Computed values

At the PBEsol level, Au3Cu3Sn2 [Amm2] shows a longest Sn bond length in the first coordination shell of 3.088 angstrom. At the LDA level, INPt3Sn2 [No. 160] (remark: doubtful: it includes the strain energy of another functional's geometry) shows a formation enthalpy of -0.04 eV atom⁻¹. According to LDA, AlIn3PSb3 [No. 160] (keeping the AlIn3AsSb3 lattice) has a calculated min. direct gap of 0.162 eV. According to PBEsol, GeIrPtSi [No. 99] (keeping the PtNiGeSi lattice) has a calculated bandgap energy of 0.00 eV. At the PBE level, Ga2Ni3Y [No. 191] shows a magnetic moment per atom of 0.00 μB per atom. According to SevenNet-0 (machine-learned potential), beta-AlGaO3 [C2/m] has a mean atomic volume of 10.2 Å3/atom. According to PBE, cubic NZr (+1.5% isotropic strain within the (001) plane) has a DOS within ~0.2 eV of EF of 0.344 states/eV per atom, a mean magnitude of the group velocity on the Fermi surface of 9.820 10⁵ m/s, a strain energy per atom of 9.263 meV/atom and a mean in-plane stress σ∥ (positive = tensile) of 7.899 GPa. At the HSE06@PBE level, Ba2CaS6W [No. 87] shows a calculated bandgap energy of 1.22 eV. According to rVV10, GeO4Pb3 [No. 8] has a formation enthalpy of -1.21 eV atom⁻¹. According to PBE, BaCaMg4P4 [P2/m] has an average electron effective mass of 0.37 mₑ. At the PBE+D3(BJ) level, AlB5N6 [No. 189] shows a formation enthalpy of -1.09 eV atom⁻¹. At the PBEsol level, GeN8Si5 [No. 6] (+1.5% isotropic strain within the (001) plane) shows an average electron effective mass of 0.48 mₑ. According to PET-MAD-S 1.6 (machine-learned potential), C3Ta2W [No. 12] has a mean atomic volume of 10.8 Å3/atom. At the PBE level, Ga6N5P [No. 8] (+3% isotropic strain within the (001) plane) shows a longest N bond length in the first coordination shell of 2.091 angstrom and a lattice strain Δd/d0 of the (001) planes of -2.087 %. According to PBE, MoN2Ti [No. 9] has a mean atomic volume of 9.9 Å3/atom. At the MACE-MPA-0 (machine-learned potential) level, GeHfO8Sn2 [No. 35] (remark: without LO-TO splitting) shows a highest-frequency Γ mode without LO–TO splitting of 750 cm-1.